DFT results

rMS-RPBEl gives Zr$_{3}$HfCN$_{3}$ in Amm2, No. 38 (fixed Zr$_{3}$NbCN$_{3}$ cell) a calculated electronic band gap of 0.00 eV.
r2SCAN+rVV10 predicts that SrNiGaGe2 in I4mm (on the lattice of SrNiSnGe2) has a calculated electronic band gap of 0.00 eV.
HSE06+D3 predicts that orthorhombic SiS2 in Ibam (-1.5% uniaxial strain along [100]) (remark: doubtful: the k-points may have missed a band edge, or a crossing of bands) has a calculated electronic band gap of 4.03 eV.
HSE12 predicts that LaMg$_{2}$As$_{2}$ in C2/m, No. 12 has a calculated electronic band gap of 0.00 eV.
hybrid DFT (HSE06) predicts that V$_{4}$C$_{2}$SSe in P$\bar{6}$m2, No. 187 (fixed Ti$_{4}$C$_{2}$SSe cell) has a calculated electronic band gap of 0.00 eV.
hybrid DFT (HSE06) gives BaPdZn$_{2}$Ga in Imm2, No. 44 (pressurized to 2 GPa) a calculated electronic band gap of 0.00 eV.
hybrid DFT (HSE06) predicts that Hg6SeSTe4 in #5 has a calculated electronic band gap of 1.52 eV.
DFT (r2SCAN) predicts that ScAgIn in Pm, No. 6 has a calculated electronic band gap of 0.00 eV.
DFT (r2SCAN) predicts that Pd$_{5}$CdSe in P4/mmm, No. 123 has a calculated electronic band gap of 0.00 eV.
r2SCAN+rVV10 gives RhIn in P213 a calculated electronic band gap of 0.00 eV.
hybrid DFT (HSE06) gives TaNb3C2As2 in P3m1 a calculated electronic band gap of 0.00 eV.
hybrid DFT (HSE06) gives NiAs-type niobium(II) sulfide in P6$_{3}$/mmc, No. 194 (under uniaxial strain of -2% in the [1$\bar{1}$00] direction) a calculated electronic band gap of 0.00 eV.